Beryllium on the aluminum site (Be_Al) in aluminum antimonide (under the most favourable growth conditions for the dopant, Δμ_Be = 0 eV and Δμ_Al = -0.48 eV relative to the elemental phases) was studied in r²SCAN+rVV10 with HSE06 band edges + a hydrogenic model with r²SCAN's band mass (remark: not checked against measurements), where its charge-state 0 formation energy (EF at the VB maximum) equals 0.91 eV.

Within LDA on r²SCAN+rVV10 geometries, a self-supporting (100)-cut sheet of tetragonal anatase (I41/amd) TiO2 made up of 8 layers of cations ((2×1) surface cell of 72 Å², 4 H2O adsorbed per side) (remark: not checked against measurements; sensitive to the arrangement of H) is found to have an absolute value of the vacuum-level discontinuity across the film of 0.01 eV.

Within PBEsol ΔSCF on r²SCAN+rVV10 geometries, a surface Rh atom (bonded to 9 Rh, and to Cl of the adsorbate; 0.1 Å above the adsorbate-free surface's top heavy atom) beside intact adsorbed HCl on bare (111)-oriented rhodium surface (adsorbate coverage of 1.01 per nm²) (remark: at best metastable, as a reacted form is lower) is found to have a Rh 3d5/2 binding energy (referenced to the Fermi level, calibrated to one measured line) of 306.91 eV and a Rh 3d5/2 core-level shift with respect to the substrate line of -0.31 eV.

antipolar Pbca Hf0.5Zr0.5O2 co-doped with 3.12% Y and 3.12% Sc on the cation sublattice and charge-compensated by 1.56% vacancies on the O sublattice (fully relaxed Hf15Zr15YScO63 supercell, one special quasi-random structure) was studied in PBEsol (remark: not checked against measurements), where its energy above the polar orthorhombic phase (Pca2_1) equals -10.5 meV per formula unit.